Calculated properties

| Compound | Space group | Case | Functional | Remark | Result |
|---|---|---|---|---|---|
| La2Ir4SbAs3 | P-4m2 | - | r2SCAN+D3(BJ)-ATM+SOC | - | density of states N(E) averaged over approximately E_F ± 0.4 eV 0.485 states/eV per atom |
| CuZnBi | F-43m, No. 216 | (110) slab, 4.4 Å thick film | HISS | doubtful: it includes the strain energy of another functional's geometry | surface energy γ 0.22 J m⁻² |
| YIn7P8 | Fmmm | close pair | r2SCAN | - | density of states N(E) averaged over approximately E_F ± 0.4 eV 0.399 states/eV per atom |
| B3P2Sb | P3m1 | Si substituting for P (site 4 of 4), 1 in 16 | HSE06 | doubtful | substitutional energy 0.98 eV |